Computed values

[DD-RSH-CAM] AlGa₇As₈ (F-43m), point defect Ru_Al, alloy with ordered site occupancies: no-phonon line energy for electron trapping by the defect in charge state +1 = 1.04 eV
[HSE06] galena (lead sulfide), point defect Ge_S (remark: a lower state may be missing; this method missed its lab check on levels): no-phonon line energy for electron trapping by the defect in charge state -1 = 0.64 eV, lattice relaxation energy for electron capture by the -1 charge state = 0.20 eV, mean phonon energy E_ph for capture of an electron by the -1 charge state = 16 meV, lower bound on the HR factor for electron capture at charge -1 = 13.0, classical ΔE_b for nonradiative electron capture at charge -1 = 0.24 eV, peak emission energy E_em for electron capture at charge -1 (if radiative) = 0.44 eV
[HSE06] ferroelectric LiTaO3 (R3c), Ni on Ta's site (remark: a charge may not be stable; this method missed its lab check on levels): no-phonon line energy for electron trapping by the defect in charge state -2 = 3.52 eV, lattice relaxation energy for electron capture by the -2 charge state = 1.25 eV, mean phonon energy E_ph for capture of an electron by the -2 charge state = 86 meV, lower bound on the HR factor for electron capture at charge -2 = 14.5, classical ΔE_b for nonradiative electron capture at charge -2 = 1.03 eV, peak emission energy E_em for electron capture at charge -2 (if radiative) = 2.27 eV
[r²SCAN with HSE06 band edges] Al₇GaN₈ (Cm), point defect Pd_Ga, alloy with ordered site occupancies: no-phonon line energy for hole trapping by the defect in charge state -1 = 2.76 eV, relaxation energy E_rel (hole capture, initial charge -1) = 0.51 eV, average phonon energy ⟨ħω⟩ for hole trapping at a defect of charge -1 = 75 meV, lower limit on the Huang–Rhys factor for hole capture by a center of charge -1 = 6.8, crossing-point barrier for nonradiative multiphonon hole capture by the center in charge state -1 = 2.47 eV, emission FWHM at 300 K for hole capture in charge state -1 = 0.49 eV
[r²SCAN with HSE06 band edges] AlGa₃P₄ (P-43m), Ga-site vanadium, alloy with ordered site occupancies (remark: this method missed its lab check on levels): no-phonon line energy for hole trapping by the defect in charge state -1 = 1.80 eV, relaxation energy E_rel (hole capture, initial charge -1) = 0.16 eV, average phonon energy ⟨ħω⟩ for hole trapping at a defect of charge -1 = 32 meV, lower limit on the Huang–Rhys factor for hole capture by a center of charge -1 = 4.9, crossing-point barrier for nonradiative multiphonon hole capture by the center in charge state -1 = 4.36 eV, emission FWHM at 300 K for hole capture in charge state -1 = 0.22 eV
[DD-RSH-CAM] beta-Si3N4 (P63/m), interstitial B (remark: a lower state may be missing; the guest may have taken a host atom's site; this method missed its lab check on levels): no-phonon line energy for hole trapping by the defect in charge state 0 = 4.14 eV